tetragonal (P42/nmc) HfO2 with Sc on 6.25% of the cation sites, compensating vacancies on 1.56% of the O sites and uncompensated vacancies on 1.56% of the O sites (stress-free, one quasi-random Hf30Sc2O62 cell) was studied in HSE06 on r2SCAN+rVV10 geometries (remark: not checked against measurements; the tetragonal cell is distorted, and is tetragonal only on average), where its calculated bandgap energy (counting any defect levels) equals 2.2 eV.
antipolar HfO₂ (orthorhombic, Pbca, No. 61) with an overall Ce cation-site occupancy of 6.25% and dopants filling consecutive cation planes in sequence parallel to the polar phase's ac plane (no applied stress or strain, modeled with a Hf₃₀Ce₂O₆₄ cell) was studied in r2SCAN+rVV10 (remark: not checked against measurements), where its calculated bandgap energy (counting any defect levels) equals 2.5 eV.
anatase TiO2 with 1 C for Ti in 8 formula units (stress-free, space group P1) was studied in DD-PBE0 on r2SCAN+rVV10 geometries (remark: not checked against measurements), where its calculated bandgap energy equals 3.7 eV.
monoclinic (P21/c) ZrO2 with Er on 6.25% of the cation sites and compensating vacancies on 1.56% of the O sites (clamped to the polar phase's (001) plane at +2% biaxial strain, in its own lowest orientation, one quasi-random Zr30Er2O63 cell) was studied in HSE06 on r2SCAN+rVV10 geometries (remark: not checked against measurements; 4f levels left out), where its calculated bandgap energy (counting any defect levels) equals 5.1 eV.